Calculated properties

| Formula | Case | Functional | Remark | Result |
|---|---|---|---|---|
| methylated amorphous SiO2 (a model of SiOCH), with 2.8 Si-CH3 and 1.4 OH per nm² | reaction OctPO3H2 → C8H18O3P* + H* (by O-H scission, opening one of the surface's Si-O bonds; OctPO3H2 = octylphosphonic acid), 2.90 nm² cell, gas at 10 Pa | transition-state theory on HSE06-D3(BJ)//r²SCAN+rVV10 | r2SCAN+rVV10 missed its lab check on sticking probabilities; one patch of a glass that a learned potential made; the product can fall back, so it assumes a further step that takes 1 s; the slab may have a lower form; with estimated vibrations | log10 of the net rate per site in s⁻¹ at 150 °C, for this reaction in the absence of competing ones -16.3; log10 of the net rate per site in s⁻¹ at 250 °C, for this reaction in the absence of competing ones -15.4; log10 of the net rate per site in s⁻¹ at 350 °C, for this reaction in the absence of competing ones -15.9; log10 of the net rate per site in s⁻¹ at 450 °C, for this reaction in the absence of competing ones -16.2 |
| W(110) (clean surface) | reaction Hf(NEtMe)4 → Hf(NEtMe)3* + NEtMe* (Hf(NEtMe)4 = tetrakis(ethylmethylamido)hafnium) at a full inhibitor layer of bis(dimethylamino)dimethylsilane (bound by SiMe2(NMe2)2 → SiC4H12N* + C2H6N*; 1.3 per nm²), 10 Pa gas pressure, 1.48 nm² cell | transition-state theory on optB88-vdW//r²SCAN+rVV10 | not checked against measurements; an unconfirmed saddle; the inhibitors move aside, over an unknown barrier; the product can fall back, so it assumes a further step that takes 1 s; the top may be a constrained point on the way into the layer; with estimated vibrations | log10 of the net rate per site in s⁻¹ at 150 °C, for this reaction in the absence of competing ones -35.5; log10 of the net rate per site in s⁻¹ at 250 °C, for this reaction in the absence of competing ones -32.7; log10 of the net rate per site in s⁻¹ at 350 °C, for this reaction in the absence of competing ones -30.7 |